Simulation summary

SrVO3 (P2_1/m), Nb_{V}, sublattice concentration 1/6 by PBEsol → cell spin magnetic moment 6 μB, maximum site-projected spin moment 0.918 μB
Y2C3N6 (C2/m) by LDA → bulk modulus B0 121 GPa
RbCaBrI2 (P2_1/m) by LDA (remark: doubtful: it includes the strain energy of another functional's geometry) → formation enthalpy -1.96 eV atom⁻¹
PdMoP2 (P6_3/mmc), neutral P_{Pd}, 32 atoms per supercell, pure elements as reference by r²SCAN → ΔEf 2.59 eV